- AlN, lithium-vacancy pair (Li_{Al}–V_{N}), charge 0, spin 1/2, about Cs symmetry, nucleus: Al with 3 N at 1.84 to 1.85 Å, with the most spin, mean of 2 alike: DD-PBE0 on HSE06 geometries quadrupole coupling constant CQ(²⁷Al) 21.4 MHz, local spin population from Voronoi analysis 0.237 electrons